HSE06 predicts that an O vacancy near an interface of the Hf$_{0.5}$Zr$_{0.5}$O$_{2}$/SiO$_{2}$/Si(001) stack (1.3 Å deep in a-SiO$_{2}$ on the lower Si(001) face, interface 4, 2 Si neighbours) (remark: one site in one model; a metastable level; this method missed its lab check) has a vertical level above valence band of Si (charge +2 to +1) of 0.66 eV, a relaxation energy after the vertical transition (charge +2 to +1) of 0.45 eV and a mass-weighted displacement ΔQ between the charge states (+2/+1) of 3.3 amu^½ Å.